We ran HISS on O-site N in amorphous In-Ga mixed oxide ([In]:[Ga] = 1:2) (Fermi level at the conduction band edge, reference states ½N2 and ½O2, oxygen site with original nearest neighbors Ga (1.83 Å) and In (2.06, 2.15 Å)) (remark: a learned potential made the glass; not checked against measurements, and a related check on crystals missed; a single hole may be bound too weakly; one site in one model) and found that its energy of formation for charge state 0 is 4.54 eV.
We ran rev-vdW-DF2 on Mo(C6H6) adsorbed on CN-precovered Mo(110) with 4.5 CN per nm² (supercell area of 1.12 nm²) (remark: this method missed its lab check on clean surfaces; the layer rearranges into a higher form than its reference, and a lower one may exist) and found that its ΔEf (vs. Mo(s), CH4(g), H2(g)) is 4.59 eV.
When adsorbed SiF2N(CH3)2 on Si-terminated tetragonal MoSi2(112) is calculated with RPBE//rev-vdW-DF2 (remark: the same calculation in rev-vdW-DF2 missed its lab check), the formation energy relative to CH4(g), NH3(g), SiH4(g), HF(g) and H2(g) is -0.86 eV.
When RuF adsorbed on the Ru(0001) surface is calculated with optB88-vdW//rev-vdW-DF2 (remark: the same calculation in rev-vdW-DF2 missed its lab check), the ΔEf (vs. Ru(s), HF(g), H2(g)) is 0.12 eV.